Computed values

When the reaction Ru(acac)2* + H2 → RuH(acac)* + Hacac on amorphous Si3N4 with 4.3 NH2 and 4.3 NH per nm², carrying the product of N-H* + Ru(acac)3 → N-Ru(acac)2* + Hacac (cell footprint 2.33 nm², gas pressure set to 10 Pa) is calculated with transition-state theory on optB88-vdW//r2SCAN+rVV10 (remark: not checked against measurements; its edge-sharing tetrahedra may be unusually reactive; one patch of a glass that a learned potential made; the slab has a lower form), the Arrhenius activation energy of desorption of the gaseous product (250 °C) is 1.11 eV and the log10 of the rate constant of desorption of the gaseous product in s⁻¹ (250 °C) is 6.7.

When the reaction Mo(CO)3(cht·H)* + H2 → MoH(CO)3* + cht·H2 on amorphous WO3 with 4.1 OH per nm² (a model of tungsten's native oxide), carrying the product of O-H* + Mo(cht)(CO)3 → O-Mo(CO)3(cht·H)* (cell footprint 1.46 nm², gas pressure set to 10 Pa) is calculated with transition-state theory on r2SCAN+rVV10 (remark: not checked against measurements; one patch of a glass that a learned potential made; other bonds change too; the precursor's own reaction is doubtful), the Arrhenius activation energy of desorption of the gaseous product (250 °C) is 0.85 eV, the log10 of the prefactor of desorption of the gaseous product in s⁻¹ (250 °C) is 18.5 and the log10 of the rate constant of desorption of the gaseous product in s⁻¹ (250 °C) is 10.4.